Simulation summary

Q: What does DFT-HSE06 give for the Zr(Hf)-Va(O) complex in monoclinic HfO2 (space group No. 14) (charge -1, spin 1/2, on the O site with 4 Hf at a mean 2.20 Å, about C1 symmetry, nucleus: O with 4 Hf at 2.12 to 2.26 Å, 3.89 Å from the atom with the most spin)?
A: The principal component of A(¹⁷O) with the smallest absolute value is -1.49 MHz, the intermediate-magnitude principal value of the ¹⁷O hyperfine tensor is -1.98 MHz, the ¹⁷O principal hyperfine coupling constant (largest in magnitude) is -11.0 MHz and the core-polarization contribution to the ¹⁷O isotropic hyperfine coupling constant is 1.85 MHz.

Q: What does DFT-HSE06 give for the Ca(Al)-Si(Al) complex in α-Al2O3 (space group No. 167) (charge -1, spin 1/2, about C1 symmetry, nucleus: O with 1 Si at 1.75 Å and 3 Al at 1.87 to 2.15 Å, 1.75 Å from the atom with the most spin) (remark: this charge is never the stable one)?
A: The principal component of A(¹⁷O) with the smallest absolute value is -101 MHz, the intermediate-magnitude principal value of the ¹⁷O hyperfine tensor is -102 MHz, the ¹⁷O principal hyperfine coupling constant (largest in magnitude) is -127 MHz and the core-polarization contribution to the ¹⁷O isotropic hyperfine coupling constant is 4.50 MHz.